First-principles data

Within SCAN, Pb3Se2Sn2Te3 (C2/m, monoclinic) (remark: doubtful: it includes the strain energy of another functional's geometry) is found to have a formation enthalpy of -0.4 eV/atom.
Mg2Zn3S5 (I-4m2) was studied in SevenNet-0 (machine-learned potential), where its formation enthalpy equals -1.0 eV/atom.
AsInO4 (I41/amd, tetragonal) was studied in DFT (LDA) (remark: doubtful: it includes the strain energy of another functional's geometry), where its formation enthalpy equals -1.6 eV/atom. When AsInO4 (phase not stated) is measured, the formation enthalpy is -233.8 kcal/mol (298 K).
Within DFT-PBEsol, La4Ga2Al (R-3m) is found to have a formation enthalpy of -0.4 eV/atom.